{"compound": "AlN(0001), with three F for every four top Al atoms", "system": "surface Al atom (bonded to 3 N, and to C of the adsorbate; 1.8 Å below the adsorbate-free surface's top heavy atom; one of 2 alike) beside intact adsorbed SiMe3Cl, coverage 1.00 per nm²", "method": "PBEsol ΔSCF on r2SCAN+rVV10 geometries", "remark": "its lab check passed, but had no case like this; the slab has an unscreened polarization field; the slab's own field lowers the top's lines by roughly 0.55 eV against the substrate's; at best metastable, as a reacted form is lower; a bond of the surface opens", "Al 2p3/2 chemical shift referenced to the substrate's own Al 2p3/2 line [eV]": 0.63}
{"compound": "hydroxylated α-Al2O3(0001), with 15.3 bridging OH per nm²", "system": "Al atom (in CH3AlClO3; bonded to O and Cl, and to 3 O of the surface) of the adsorbed product of the step O-AlMeCl* + O3 → O-AlCl(OOOMe)* (earlier: AlMe2Cl monomer binds at O-H and loses Me as CH4), coverage 0.73 per nm²", "method": "r2SCAN ΔSCF on r2SCAN+rVV10 geometries", "remark": "its lab check passed, but had no case like this; the product may have lower forms", "Al 2p3/2 chemical shift referenced to the substrate's own Al 2p3/2 line [eV]": 0.92, "Al 2p3/2 initial-state shift vs. the substrate line [eV]": 0.72, "final-state component of the Al 2p3/2 CLS (referenced to the substrate line) [eV]": 0.20}
{"compound": "α-cristobalite SiO2 (101) with silanol number αOH = 4.9 nm⁻² (single silanols)", "system": "Al atom (in CH4Al; bonded to H and C, and to 2 O of the surface) of the adsorbed product of the step O-AlMe(OiPr)* → O-AlHMe* + Me2C=O (earlier: AlMe2(OiPr) monomer binds at O-H and loses Me as CH4), coverage 0.61 per nm²", "method": "r2SCAN ΔSCF on r2SCAN+rVV10 geometries", "remark": "not checked against measurements; the product may have lower forms", "relative Al 2p3/2 binding energy (zero at Al bonded to O and 2 C in gas-phase Me2AlOiPr) [eV]": -0.11, "initial-state part of the Al 2p3/2 shift (relative to Al bonded to O and 2 C in gaseous AlMe2(OiPr)) [eV]": 0.53, "Al 2p3/2 CLS, final-state (screening) term, relative to Al bonded to O and 2 C in gaseous AlMe2(OiPr) [eV]": -0.64}
{"compound": "hydroxylated (-111) surface of monoclinic HfO2 with 2.3 terminal and 2.3 bridging OH groups per nm²", "system": "Al atom (bonded to C and 2 Cl, and to 2 O of the surface) of intact adsorbed AlMeCl2, coverage 0.76 per nm²", "method": "r2SCAN ΔSCF on r2SCAN+rVV10 geometries", "remark": "not checked against measurements; a bond of the surface opens", "core-level Al 2p3/2 binding-energy shift (relative to Al bonded to C and 2 Cl in gaseous AlMeCl2) [eV]": -2.52, "initial-state part of the Al 2p3/2 shift (relative to Al bonded to C and 2 Cl in gaseous AlMeCl2) [eV]": -1.21, "final-state (screening) part of the Al 2p3/2 shift (relative to Al bonded to C and 2 Cl in gaseous AlMeCl2) [eV]": -1.31}